DFT results

Q: What does dielectric-dependent range-separated hybrid r²SCAN give for free-standing 2H-WSe2 monolayer with an B interstitial inside the layer?
A: The stable charge state at midgap Fermi level is 0.00 e, the highest stable charge state is 1 e and the lowest stable charge state is -1 e.

Task: estimate the ωB97M-V/SMD//B3LYP-D4 result for the second intermediate in the aqueous cleavage of the Si-N bond of Si(NH2)2F-NHSiH3 (a cluster model of silicon nitride) by acid hydrolysis with H3O⁺ (no further explicit waters, etchant at 1 mol/L, associative path; at this point: adduct).
Answer: Wiberg bond order between the central Si and the leaving N 0.45, intrinsic atomic orbital partial charge on the central silicon atom 1.84 e, IAO atomic charge on the departing N atom -0.93 e and WBI of the newly formed Si–O bond 0.72

Task: estimate the r2SCAN result for B at the Mo(110)/N-terminated wurtzite AlN(000-1) coincidence interface (substitutional on Mo (0.3 Å from the interface plane, one solute per 0.84 nm²), 6:5 commensurate cells, misorientation 19.5°, AlN strains 1.4% and -0.6%) (remark: not checked against measurements; an idealized interface, with no sites tried inside the AlN; the solute relaxes over 1 Å off that site).
Answer: solute trapping energy relative to an interstitial site in bulk Mo, negative if trapped -0.83 eV

Q: What does DD-r²SCAN give for the N-vacancy pair (NO–VO) in IGZO (space group P2/m, monoclinic) (cations ordered, energetically most favourable configuration at each charge) (remark: its two charges lie on unlike sites or axes; not checked against measurements)?
A: The (1+/1-) transition level above the valence band is 3.47 eV, the linear pressure coefficient of ε(+1/-1) − E_VBM is -21 meV/GPa and the rate of change with pressure of E_C − E_T for the (+1/-1) level is 44 meV/GPa.

Task: estimate the r²SCAN+rVV10 result for yttrium-doped wurtzite AlN (8.33% of cation sites) with dopants only in alternate basal planes (no external stress, supercell composition Al44Y4N48, one polar domain).
Answer: frozen-ion piezoelectric stress coefficient e33 -0.46 C/m2, internal-strain part of the piezoelectric stress constant e33 2.06 C/m2 and clamped-ion elastic constant C33 443 GPa

Q: What does PBEsol + transition-state theory with r²SCAN vibrations give for a single Si adatom on the mixed Si/Ta-terminated C40-TaSi2(11-20) surface (lowest-energy termination, no surface reconstruction) (remark: the same calculation in r2SCAN missed its lab check on pure metals' adatoms; this ideal face wouldn't be stable in equilibrium)?
A: The log10[D_d (cm²/s)] across [001] at T = 300 °C is -11.2.

Task: estimate the ωB97M-V/SMD//B3LYP-D4 result for aqueous-phase Ge(GeH3)(SiH3)(OH)-SiH3 (reactant state, dash marks the bond to be attacked).
Answer: Wiberg bond order between the central Ge and the leaving Si 0.96, intrinsic atomic orbital partial charge on the central germanium atom 0.37 e, IAO atomic charge on the departing Si atom 0.42 e, highest occupied MO energy -9.115 eV and LUMO level (possibly a diffuse orbital) 0.834 eV

Task: estimate the ωB97M-V//ωB97X-D3(BJ) result for the gas-phase dissociative electron attachment e⁻ + BMe(NMe3) → B(NMe3) + CH3⁻ (remark: not checked against measurements).
Answer: minimum energy thermochemically required for the reaction at 0 K 3.60 eV